1. monoclinic ZrO2 (space group P2_1/c), O monovacancy neighboring Nb incorporated on the Zr sublattice, charge 0, spin 1/2, on the O site with 4 Zr at a mean 2.21 Å, about C1 symmetry, nucleus: Zr with 7 O at 2.05 to 2.27 Å, 3.57 Å from the atom with the most spin: r²SCAN on HSE06 geometries (remark: hardly checked against measurements for such a metal; the isotropic part is numerically unsure by about 3 MHz; the isotropic part lacks core polarization; in a test radical the isotropic part was over 25% off the all-electron value) isotropic ⁹¹Zr hyperfine coupling a -4.29 MHz
2. ordered Hf0.5Zr0.5O2 (space group Pc), O monovacancy neighboring La incorporated on the Hf sublattice, polar orthorhombic phase, Hf and Zr in alternate (001) planes, charge -2, spin 1/2, on the O site with 2 Hf and 1 Zr at a mean 2.11 Å, about C1 symmetry, nucleus: Zr with 6 O at 2.05 to 2.38 Å, 5.06 Å from the atom with the most spin: PBEsol on HSE06 geometries (remark: hardly checked against measurements for such a metal; much of the isotropic part may be the PAW potential's error; the isotropic part is numerically unsure by about 3 MHz; the orbital term is left out, and may be large; the isotropic part lacks core polarization) isotropic ⁹¹Zr hyperfine coupling a 4.71 MHz
3. zircon-type ZrSiO4, N incorporated on the O sublattice neighboring N incorporated on the O sublattice, charge -1, spin 1/2, about C1 symmetry, nucleus: Zr with 7 O at 2.12 to 2.35 Å and 1 N at 2.19 Å, 4.77 Å from the atom with the most spin: PBEsol on HSE06 geometries (remark: this charge is never the stable one; the isotropic part is numerically unsure by about 3 MHz; the isotropic part lacks core polarization) isotropic ⁹¹Zr hyperfine coupling a -12.5 MHz